Q: What does r²SCAN+rVV10 give for a loss peak (mostly the Si-H stretch of SiH bonded to three Si) in the infrared difference spectrum (after less before, reacting groups only, field normal to the surface, 20 cm-1 line width) of the step N-H* + SiMe3(NMe2) → N-SiMe3* + HNMe2 on (2×1)-reconstructed Si(100) surface with each dimer capped by one NH2 and one H and all NH2 on the same side of the row (1.2 nm² per periodic cell) (remark: not checked against measurements; this method's intensities are noisy on Si and Ge, and weak ones by twofold or more; the product may have lower forms)?
A: The IR band strength lost per cell, taken as that of one line with the same peak amplitude is 22 km/mol.

Q: What does r²SCAN-D4//PBE0-D3(BJ) give for the gas-phase reaction ScCl3(SMe2) → ScCl3 + Me2S (remark: not checked against measurements)?
A: The bond dissociation enthalpy (BDE) at 298 K is 130.6 kJ/mol.